Calculated properties

We ran r2SCAN on a Zn atom (neighbours O at 1.87, 1.89 and 1.91 Å; nearest metal Ga at 2.91 Å; 3.47 Å from the defect) at an O vacancy (charge +2; the missing O was bonded to 3 Ga; nearest metals Ga at 1.9 Å, Ga at 1.9 Å, Ga at 2.1 Å, Ga at 3.2 Å and Zn at 3.5 Å) in amorphous gallium zinc oxide with an atomic Ga:Zn ratio of 2:1 (remark: not checked against measurements; a learned potential made the glass; includes a lasting rearrangement of the glass; without the cell's charged background, about 0.2 eV higher per unit of positive charge; with the core hole its sign may differ) and found that its initial-state Zn 1s core-level binding energy shift relative to the Zn average in the defect-free film is 0.70 eV and its ΔE_B(Zn 1s, initial state) with respect to the same site in the defect-free cell is 0.94 eV.
We ran r2SCAN on a Zn atom (bonded to 3 O and 1 H; to 3 O without the defect; 1.64 Å from the defect) at interstitial H (charge -1; as H on metal; nearest metals Zn at 1.6 Å, Zn at 1.6 Å, Zn at 2.6 Å, Zn at 2.7 Å and Zn at 2.9 Å) in amorphous indium zinc oxide with an atomic In:Zn ratio of 1:5 (remark: not checked against measurements; a learned potential made the glass; the structure isn't a minimum in HSE06; usually not the lowest form at this charge; includes a lasting rearrangement of the glass; without the cell's charged background, about 0.2 eV higher per unit of positive charge; with the core hole its sign may differ) and found that its initial-state Zn 1s core-level binding energy shift relative to the Zn average in the defect-free film is 0.48 eV and its ΔE_B(Zn 1s, initial state) with respect to the same site in the defect-free cell is -0.37 eV.
When a Zn atom (bonded to 5 O; 3.45 Å from the defect) at an O vacancy holding one H (charge -1; as H on metal; the missing O was bonded to 1 In, 1 Ga and 2 Zn; nearest metals Zn at 1.5 Å, Ga at 1.7 Å, Zn at 2.0 Å, In at 2.6 Å and Ga at 3.5 Å) in In-Ga-Zn oxide (amorphous, 1:3:6 metal atomic ratio) is calculated with r2SCAN (remark: not checked against measurements; a learned potential made the glass; metals trap two of the electrons, and in HSE06 such forms are almost never as stable as charge +1; without the cell's charged background, about 0.2 eV higher per unit of positive charge; with the core hole its sign may differ), the initial-state Zn 1s core-level binding energy shift relative to the Zn average in the defect-free film is 0.02 eV and the ΔE_B(Zn 1s, initial state) with respect to the same site in the defect-free cell is -0.08 eV.
We ran r2SCAN on a Zn atom (bonded to 4 O; 3.61 Å from the defect) at interstitial H (charge +1; as a hydroxyl; nearest metals Zn at 2.4 Å, Zn at 2.4 Å, Zn at 2.6 Å, In at 2.6 Å and In at 2.9 Å) in amorphous indium zinc oxide with an atomic In:Zn ratio of 1:3 (remark: not checked against measurements; a learned potential made the glass; without the cell's charged background, about 0.2 eV higher per unit of positive charge; with the core hole its sign may differ) and found that its initial-state Zn 1s core-level binding energy shift relative to the Zn average in the defect-free film is 0.01 eV and its ΔE_B(Zn 1s, initial state) with respect to the same site in the defect-free cell is 0.10 eV.
When a Zn atom (with a share of the trapped electrons; neighbours O at 1.94, 1.97 and 2.12 Å; nearest metal Ga at 2.47 Å; 1.73 Å from the defect) at an O vacancy holding one H (charge -1; as H on metal; the missing O was bonded to 1 In, 1 Ga and 1 Zn; nearest metals Ga at 1.5 Å, Zn at 1.7 Å, In at 2.3 Å, Zn at 3.0 Å and Zn at 3.3 Å) in InGaZnO4 in a low-density amorphous state at 5.24 g/cm³ is calculated with r2SCAN (remark: not checked against measurements; a learned potential made the glass; it may ionize in a larger cell; metals trap two of the electrons, and in HSE06 such forms are almost never as stable as charge +1; without the cell's charged background, about 0.2 eV higher per unit of positive charge; with the core hole its sign may differ), the initial-state Zn 1s core-level binding energy shift relative to the Zn average in the defect-free film is 0.24 eV and the ΔE_B(Zn 1s, initial state) with respect to the same site in the defect-free cell is 0.55 eV.
When a Zn atom (bonded to 4 O; 2.45 Å from the defect) at interstitial H (charge -1; as H on metal; nearest metals Zn at 1.6 Å, Zn at 1.7 Å, Zn at 2.4 Å, Zn at 2.4 Å and Zn at 3.0 Å) in amorphous gallium zinc oxide with an atomic Ga:Zn ratio of 1:5 is calculated with r2SCAN (remark: not checked against measurements; a learned potential made the glass; usually not the lowest form at this charge; without the cell's charged background, about 0.2 eV higher per unit of positive charge; with the core hole its sign may differ), the initial-state Zn 1s core-level binding energy shift relative to the Zn average in the defect-free film is -0.32 eV and the ΔE_B(Zn 1s, initial state) with respect to the same site in the defect-free cell is 0.23 eV.
When a Zn atom (with a share of the trapped electrons; neighbours O at 1.92, 2.04 and 2.37 Å; nearest metal Ga at 2.51 Å; 3.38 Å from the defect) at interstitial H (charge -1; as a hydroxyl; nearest metals Zn at 2.5 Å, Ga at 2.5 Å, Zn at 2.5 Å, Ga at 2.6 Å and Ga at 3.0 Å) in amorphous gallium zinc oxide with an atomic Ga:Zn ratio of 1:1 is calculated with r2SCAN (remark: not checked against measurements; a learned potential made the glass; metals trap two of the electrons; includes a lasting rearrangement of the glass; without the cell's charged background, about 0.2 eV higher per unit of positive charge; with the core hole its sign may differ), the initial-state Zn 1s core-level binding energy shift relative to the Zn average in the defect-free film is 0.77 eV and the ΔE_B(Zn 1s, initial state) with respect to the same site in the defect-free cell is 0.72 eV.
We ran r2SCAN on a Zn atom (bonded to 5 O; 3.81 Å from the defect) at an O vacancy (charge 0; the missing O was bonded to 1 In, 1 Ga and 1 Zn; nearest metals Ga at 1.7 Å, Zn at 1.7 Å, In at 2.2 Å, In at 3.0 Å and Zn at 3.3 Å) in In-Ga-Zn oxide (amorphous, 2:1:3 metal atomic ratio) (remark: not checked against measurements; a learned potential made the glass; with the core hole its sign may differ) and found that its initial-state Zn 1s core-level binding energy shift relative to the Zn average in the defect-free film is -0.61 eV and its ΔE_B(Zn 1s, initial state) with respect to the same site in the defect-free cell is -0.03 eV.
We ran r2SCAN on a Zn atom (bonded to 4 O; to 5 O without the defect; 3.35 Å from the defect) at interstitial H (charge -1; as a hydroxyl; nearest metals Zn at 2.5 Å, Zn at 2.7 Å, In at 2.8 Å, Zn at 2.8 Å and In at 3.1 Å) in amorphous indium zinc oxide with an atomic In:Zn ratio of 1:2 (remark: not checked against measurements; a learned potential made the glass; it may ionize in a larger cell; metals trap two of the electrons, and in HSE06 such forms are almost never as stable as charge +1; includes a lasting rearrangement of the glass; without the cell's charged background, about 0.2 eV higher per unit of positive charge; with the core hole its sign may differ) and found that its initial-state Zn 1s core-level binding energy shift relative to the Zn average in the defect-free film is 0.24 eV and its ΔE_B(Zn 1s, initial state) with respect to the same site in the defect-free cell is 0.08 eV.
We ran r2SCAN on a Zn atom (bonded to 4 O; to 3 O without the defect; 3.81 Å from the defect) at an O vacancy holding one H (charge +1; as H on metal; the missing O was bonded to 1 Ga and 3 Zn; nearest metals Ga at 1.9 Å, Zn at 2.0 Å, Zn at 2.5 Å, Zn at 2.6 Å and Zn at 3.5 Å) in amorphous gallium zinc oxide with an atomic Ga:Zn ratio of 1:2 (remark: not checked against measurements; a learned potential made the glass; without the cell's charged background, about 0.2 eV higher per unit of positive charge; with the core hole its sign may differ) and found that its initial-state Zn 1s core-level binding energy shift relative to the Zn average in the defect-free film is 0.31 eV and its ΔE_B(Zn 1s, initial state) with respect to the same site in the defect-free cell is -0.65 eV.